{"formula": "ZrHfC", "sg": "P3m1", "xc": "SevenNet-l3i5 (machine-learned potential)", "mean atomic volume [Å^3/atom]": 17.4}
{"formula": "CoCuO3", "sg": "R-3", "xc": "PBEsol", "remark": "without LO-TO splitting", "highest Γ-point phonon frequency [cm⁻¹]": 610}
{"formula": "thorium mononitride", "case": "(001) film, with a thickness of about 13 Å", "xc": "HISS", "computed band gap [eV]": 0.00}
{"formula": "Co2CuAs2O8", "sg": "P-1", "case": "(001) slab, 18.7-Å-thick slab", "xc": "PBEsol", "largest local magnetic moment (spin contribution) [μ_B]": 2.585}